First-principles data

* Al(CH3)Br* decomposition to AlBr* + CH3* on an Al-terminated γ-TiAl(110) slab: rev-vdW-DF2 (remark: this method puts whole depositions too far uphill) reaction energy E_rxn, non-interacting separate adsorbates 0.38 eV
* amorphous SiO2 surface with 4.1 OH nm⁻², etch step (*O)SiF3 + H2O(g) → *OH + SiF3(OH)(g) (H2O breaking the last Si-O back bond; once the site has reacted with 2 HF), initial Si site coordination: 3 F at 1.56/1.57/1.57 Å + 1 O at 1.60 Å, A_cell = 1.45 nm²: HSE06-D3(BJ)//r²SCAN+rVV10 (remark: not checked against measurements; a better way to the gas may need less; one patch of a glass that a learned potential made; one site of one small amorphous model; the surface is metastable, as it has a lower form) E_des of the gaseous product 0.69 eV
* (111) monoclinic intermetallic CuAl surface [C2/m], outer planes as cut: Cu2/Al/Al/Cu at depths of 0.0/0.3/0.4/1.1 Å, axes: 12.1 × 4.1 × 6.9 Å: r²SCAN+rVV10//rev-vdW-DF2 (remark: not checked against measurements) work function φ 4.6 eV
* monoclinic zirconium dioxide, In substituting for Zr (In_Zr), net magnetization 1 μB (q = 0), 0 μB (q = -1): DD-r²SCAN (remark: the same atoms are lower as another defect; such values missed their lab check) energy of the effective phonon mode at charge 0, 1D configuration coordinate for the 0/-1 transition 33 meV, relaxation energy in charge state -1, from the equilibrium geometry of charge state 0 1.48 eV, Huang–Rhys factor in charge state -1, starting from the geometry of charge state 0 36, energy of the effective phonon mode at charge -1, 1D configuration coordinate for the 0/-1 transition 37 meV, spectral width of the emission at T = 0 K (e⁻ capture, initial q = 0) 0.63 eV
* clean RuAl(110) surface, surface Ru atom (bonded to H, 6 Al and 4 Ru, and to C of the adsorbate; 0.1 Å above the adsorbate-free surface's top heavy atom; one of 2 alike) beside reacted GaMe3 (split into CH3Ga (on Ru), CH3 (on Ru) and CH3 (on Al and Ru)), at a coverage of 1.00/nm²: RPBE ΔSCF on r²SCAN+rVV10 geometries (remark: its lab check passed, but had no case like this; other products may be lower) ΔBE(Ru 3d5/2) vs. the substrate peak 0.09 eV
* gas-phase ion-pair formation e⁻ + RhCp(CO)(NMe3) → RhCp(CO)⁻ + NMe3⁺ + e⁻: PBE0-D3(BJ)//ωB97X-D3(BJ) (remark: not checked against measurements) thermodynamic threshold energy at 0 K 7.46 eV
* reaction Al(N(CH3)2)2(CH3)* → Al(N(CH3)2)2* + CH3* on Al-terminated Al3Ti(110): r²SCAN+rVV10//rev-vdW-DF2 (remark: this method puts whole depositions too far uphill) reaction energy E_rxn, non-interacting separate adsorbates 0.41 eV
* amorphous TiO2 with 4.1 OH per nm², reaction O-[C5H13O2Si]* + MoCl5 → O-MoCl4* + [C5H13O2Si]Cl* at a full inhibitor layer of trimethoxy(propyl)silane (bound by Si(nPr)(OMe)3 + H* → SiC5H13O2* + CH4O; 2.0 per nm²), less one molecule per cell,, 1.46 nm² cell, gas at 10 Pa: transition-state theory on rev-vdW-DF2//r²SCAN+rVV10 (remark: not checked against measurements; from a constrained structure, not a true saddle; one patch of a glass that a learned potential made; the product can fall back, so it assumes a further step that takes 1 s; the true top may be higher; with estimated vibrations) log10 of the net rate per site in s⁻¹ at 250 °C, ignoring competing reactions -3.5, log10 of the net rate per site in s⁻¹ at 400 °C, ignoring competing reactions -5.8, log10 of the net rate per site in s⁻¹ at 550 °C, ignoring competing reactions -7.3
* Ir(CH2CHCH2)(ads) → Ir(CH2CHCH)(ads) + H(ads) on the Ir(111) surface: optB88-vdW//rev-vdW-DF2 (remark: this method puts whole depositions too far uphill) reaction energy E_rxn, non-interacting separate adsorbates 0.33 eV
* isolated neutral C–Ge atom pair, most stable electronic state found, plus sign indicates excess positive charge on the Ge side: scalar-relativistic r²SCAN dipole moment at a separation of 0.4 Å 0.90 D, dipole moment at a separation of 0.45 Å -0.08 D, dipole moment at a separation of 0.5 Å -0.28 D, dipole moment at a separation of 0.6 Å -0.15 D, dipole moment at a separation of 0.7 Å 0.21 D, dipole moment at a separation of 0.8 Å 0.62 D
* the gas-phase dissociative electron attachment e⁻ + B(NH2) → B + NH2⁻: ωB97M-V//ωB97X-D3(BJ) (remark: not checked against measurements) thermodynamic threshold energy at 0 K 5.03 eV
* beta-Ga2O3 [C2/m], F on O's site next to N on O's site, in its lowest form at each charge: HSE06 (remark: the pair may not be bound; the supercell may bias an open shell's anisotropy; not checked against measurements) defect level E(+2/+1) − E_v, hydrostatic strain with ΔV/V₀ = -1.5% 1.187 eV, defect level E(+2/+1) − E_v, hydrostatic strain with ΔV/V₀ = +1.5% 1.246 eV, ε(+2/+1) − E_VBM at -2% biaxial (001) strain 0.912 eV, ε(+2/+1) − E_VBM at +2% biaxial (001) strain 1.391 eV, CTL (+2/+1) referenced to the valence band edge at -1% strain, uniaxial loading along [100] 1.121 eV, CTL (+2/+1) referenced to the valence band edge at +1% strain, uniaxial loading along [100] 1.307 eV